Computed values

CsPd4Bi5 (P-6m2); r2SCAN+rVV10; largest principal plasma frequency 4.47 eV; plasma frequency anisotropy (ωp,max − ωp,min) 3.11 eV